We ran r²SCAN+rVV10 shifted to the HSE06 gap on CsLuBeSe<sub>3</sub> (space group Cmcm) and found that its long-wavelength refractive index is 2.26, its ε<sub>∞</sub> is 5.09, its refractive index n (λ = 589 nm) is 2.36, its Δn (long-wavelength limit) is 0.098, its birefringence at 589 nm is 0.135 and its Abbe number V<sub>d</sub> is 15.
We ran r²SCAN shifted to the HSE06 gap on NaBrO2 (space group P21/c) and found that its long-wavelength refractive index is 1.79, its ε<sub>∞</sub> is 3.19, its refractive index n (λ = 589 nm) is 1.84, its Δn (long-wavelength limit) is 0.281, its birefringence at 589 nm is 0.326 and its Abbe number V<sub>d</sub> is 21.
We ran r²SCAN shifted to the HSE06 gap on Zn<sub>3</sub>Mo<sub>2</sub>O<sub>9</sub> (space group P2<sub>1</sub>/m) and found that its long-wavelength refractive index is 1.94, its ε<sub>∞</sub> is 3.75, its refractive index n (λ = 589 nm) is 1.98, its Δn (long-wavelength limit) is 0.004, its birefringence at 589 nm is 0.003 and its Abbe number V<sub>d</sub> is 29.
We ran r²SCAN shifted to the HSE06 gap on VTe<sub>4</sub>O<sub>12</sub> (space group P1) and found that its long-wavelength refractive index is 2.13, its ε<sub>∞</sub> is 4.54, its refractive index n (λ = 589 nm) is 2.22, its Δn (long-wavelength limit) is 0.219, its birefringence at 589 nm is 0.268 and its direct absorption onset at α = 1 μm⁻¹ is 2.63 eV.